1. Ru2Pd4NiPtGe4 (space group I-42m): SevenNet-l3i5 (machine-learned potential) (remark: doubtful: the cell and its end members may not have kept one structure) ΔE_mix vs. P-4m2 RuPd2NiGe2 and P-4m2 RuPd2PtGe2 9.084 meV per atom